First-principles data

Calculations on the reaction Ru(EtCp)(dmpd)* + H* → Ru(EtCp)* + Hdmpd* on Ru(10-11) (Hdmpd: 2,4-dimethyl-1,3-pentadiene, dmpd: 2,4-dimethylpentadienyl) with rev-vdW-DF2 (remark: this method missed its lab check; the path may rise further; only an estimate, as no saddle converged) yield an activation barrier with respect to the separately adsorbed reactants of 0.87 eV.
With RPBE//rev-vdW-DF2, we obtain for the MoCl4* + Zn* → MoCl3* + ZnCl* step on the (110) surface of Mo (remark: only an estimate, as no saddle converged) an activation barrier with respect to the separately adsorbed reactants of 0.76 eV.
Calculations on the reaction Rh(C2H4)2(acac)* + O* → Rh(CH3C(O)CHC(CH2)O)(C2H4)2* + OH* on Rh(211) (acac: acetylacetonate) with optB88-vdW//rev-vdW-DF2 (remark: the same calculation in rev-vdW-DF2 missed its lab check) yield an activation barrier with respect to the separately adsorbed reactants of 0.94 eV.
Calculations on the H2O* + Cl* → HCl* + OH* step on the (0001) surface of Co with r2SCAN+rVV10//rev-vdW-DF2 (remark: the same calculation in rev-vdW-DF2 missed its lab check) yield an activation barrier with respect to the separately adsorbed reactants of 1.20 eV.
Calculations on the CH2CCH2* + O* → CH2CCH* + OH* step on the (111) surface of Ir with rev-vdW-DF2 (remark: this method missed its lab check) yield an activation barrier with respect to the separately adsorbed reactants of 1.39 eV.
With optB88-vdW//rev-vdW-DF2, we obtain for the W(110) surface reaction step Zn(C2H5)(s) + WCl5(s) → Zn(C2H5)Cl(s) + WCl4(s), with (s) denoting an adsorbed surface species (remark: the same calculation in rev-vdW-DF2 missed its lab check; close to its periodic image, so may depend on the cell's size; only an estimate, as no saddle converged; a reactant or product has no intact minimum) an activation barrier with respect to the separately adsorbed reactants of 0.76 eV.